DFT results

[DD-RSH-CAM] BaO8PdV2 in P-3, +2% biaxial strain in the (11-20) plane, other dimensions held: calculated Eg = 4.46 eV
[PBEsol] CCsFO3Sr in P-6m2, +1.5% biaxial strain in the (11-20) plane: calculated Eg = 4.31 eV